Simulation summary

[r²SCAN+rVV10] hydrogen-passivated silicon (001) surface with 2×1 periodicity, reaction Si3H8(g) + H* → SiH3* + Si2H6(g) (exchange with a surface group; the molecule's Si atom gives one of its own H atoms to the leaving group, and takes the surface's) at a surface Ge atom next to Ge, surface supercell of 2.36 nm²: ZPE(TS) − ZPE(adsorbed state) = -0.08 eV, ZPE correction to the transition state energy, referenced to the separated reactants = -0.04 eV, ZPE correction to the adsorption energy of the unreacted adsorbed state = 0.03 eV, zero-point vibrational energy (ZPVE) correction to the reaction energy between separated reactants and separated products = 0.00 eV
[r²SCAN+rVV10] tetragonal (P42/nmc) Hf0.5Zr0.5O2 with uncompensated vacancies on 6.25% of the O sites, stress-free, one quasi-random Hf16Zr16O60 cell (remark: not checked against measurements): shortest cell edge in the pseudocubic setting = 5.051 Å, second-longest pseudocubic lattice parameter = 5.058 Å, longest edge of the pseudocubic cell = 5.164 Å
[r2SCAN meta-GGA] boron monoarsenide (BAs) [F-43m], [100] tensile deformation with full transverse and shear relaxation: ε_trans (⊥ load, ⊥ [010]) at ε_axial = +1% = -0.2 %, ε_trans (⊥ load, ⊥ [010]) at ε_axial = +2.5% = -0.4 %, ε_trans (⊥ load, ⊥ [010]) at ε_axial = +5% = -0.8 %, ε_trans (⊥ load, ⊥ [010]) at ε_axial = +7.5% = -1.0 %, ε_trans (⊥ load, ⊥ [010]) at ε_axial = +10% = -1.2 %, ε_trans (⊥ load, ⊥ [010]) at ε_axial = +12.5% = -1.3 %
[HSE06 hybrid DFT] α-germanium, B in an interstitial position, in the lowest-lying minimum on its diffusion path (remark: a rival form or path lies close; the same calculation in r2SCAN missed its lab check): Ω_rel for q = +1 with EF at the valence-band maximum = 18.2 Å3, relaxation volume for q = +1, EF at the CBM = 26.3 Å3
[ωB97M-V/C-PCM//B3LYP-D4] the aqueous cleavage of the Si-O bond of Si(CH3)(OH)2-OSi(OH)3 (a cluster model of a low-k organosilicate) by HF2⁻, 3 further explicit waters, etchant at 1 mol/L, associative path (remark: this method missed its lab check; the change with temperature is unreliable): base-10 logarithm of the per-bond Eyring rate in s⁻¹ at 80 °C and an etchant concentration of 1 mol L⁻¹ = 3.9
[harmonic transition-state theory on r²SCAN+rVV10//rev-vdW-DF2] CCCHCHCC* + O* → CCCHCCC* + OH* step on the (321) surface of Mo (remark: the same calculation in rev-vdW-DF2 missed its lab check on barriers; a much lower path may exist): common logarithm of the rate constant of the forward reaction in s⁻¹ per site, at 200 °C and unit coverages = -8.1, common logarithm of the rate constant of the forward reaction in s⁻¹ per site, at 300 °C and unit coverages = -4.4, common logarithm of the rate constant of the forward reaction in s⁻¹ per site, at 400 °C and unit coverages = -1.8, log10 of the reverse rate constant in s⁻¹ at 300 °C, per site at unit coverages = 2.6
[scalar-relativistic r²SCAN] neutral F atom interacting with a neutral Xe atom in vacuum, most stable electronic state found: E(HOMO) at a distance of 0.2 Å = -2.68 eV, E(HOMO) at a distance of 0.25 Å = -3.02 eV, E(HOMO) at a distance of 0.3 Å = -3.63 eV, E(HOMO) at a distance of 0.35 Å = -1.25 eV, E(HOMO) at a distance of 0.4 Å = -2.20 eV, E(HOMO) at a distance of 0.45 Å = -2.31 eV
[r²SCAN+rVV10] adsorbed Cu monomer on a pseudomorphic Mo double layer on W(110) (remark: not checked against measurements; the added element's arrangement is assumed): hopping diffusion barrier E_hop along the lowest-barrier direction = 0.253 eV
[r2SCAN meta-GGA] wurtzite zinc monoxide, Al substitutional on Zn neighboring a Mg substitutional on Zn, net charge +1 e: atoms-in-molecules (AIM) charge of one zinc atom 4.0 Å from the defect's center = 1.28 e, q_Bader(Zn) averaged over 2 atoms 4.6 Å from the defect center = 1.28 e
[r2SCAN meta-GGA] MnP-type NiSi(010) / 7 B atoms nm⁻² / MnP-type NiSi(010), layers listed bottom to top, close-packed directions aligned (remark: this method missed its lab check; an idealized interface): work of separation W_sep at the weakest plane = 3.43 J/m²
[HSE06 on r²SCAN geometries] amorphous phase of In-Ga-Zn-O with 2:1:1 cation stoichiometry, O atom (bonded to 3 In; 3.28 Å from the defect) at an O vacancy (charge 0; the missing O was bonded to 3 In; nearest metals In at 1.7 Å, In at 1.9 Å, In at 2.3 Å, In at 3.1 Å and Ga at 3.3 Å) (remark: such values missed their lab check; a learned potential made the glass): C_Q(¹⁷O) = 3.87 MHz
[r²SCAN with HSE06 band edges] m-hafnium(IV) oxide, Ti substitutional on Hf, using elemental reference phases for the atomic chemical potentials (remark: not checked against measurements): defect formation energy with EF halfway between the VBM and CBM = 1.85 eV, thermodynamically stable charge state at EF = E_VBM + Eg/2 = 0.00 e
[scalar-relativistic PBE0] neutral Si atom interacting with a neutral S atom in vacuum, state: lowest found, energy reference: free atoms (remark: not checked against measurements): interaction potential at an internuclear distance of 1.5 Å = -0.297 eV, interaction potential at an internuclear distance of 1.6 Å = -3.283 eV
[r²SCAN+rVV10] monolayer GaSe-type AlTe on a polar monolayer of α-In2Se3, 1×1 on 1×1 cells, the polar layer strained to fit, the polar layer's dipole away from GaSe-type AlTe, which lies on its sixfold side (remark: not checked against measurements): valence band edge of GaSe-type AlTe relative to the vacuum below the polar layer = -4.447 eV, conduction band offset (GaSe-type AlTe's edge minus the polar layer's) = 1.668 eV, conduction band edge of GaSe-type AlTe relative to the vacuum below the polar layer = -2.476 eV
[B2GP-PLYP-D3(BJ)//ωB97X-D3(BJ)] gas-phase dissociative electron attachment e⁻ + HfH(NMe2)2 → HfH(NMe2)⁻ + NMe2 (remark: not checked against measurements; spin-contaminated): thermodynamic energy threshold E_thr at 0 K = 4.01 eV
[LAK] OsHfSi [Ima2], r2SCAN-relaxed structure, c < a < b: a-axis ρ₀λ figure of merit in the constant-mean-free-path approximation = 18.2 ×10⁻¹⁶ Ω m², ρλ along the b axis at constant λ = 71.6 ×10⁻¹⁶ Ω m², product of bulk resistivity and electron mean free path for current along c, with constant mean free path = 54.1 ×10⁻¹⁶ Ω m², ρ0λ from the directionally averaged conductivity in the constant-mean-free-path approximation = 34.3 ×10⁻¹⁶ Ω m²